C dangling bond (backed by three Si, a C adatom over a second-layer C) with added SH near the interface of SiO2 on the polar faces of 4H-SiC, depth 0.4 Å in a-SiO2 from interface 1, on Si-face 4H-SiC (0001); r²SCAN (remark: one site in one model; a lower structure may be missing; the passivant also bonds to other atoms; the defect moves or rebonds away from this site; a nearby site is lower; a lower state of another sort isn't counted; its depth differs with its charge; the same calculation in HSE06 missed its lab check); thermodynamic transition level ε(+1/0) relative to the 4H-SiC valence band maximum 1.76 eV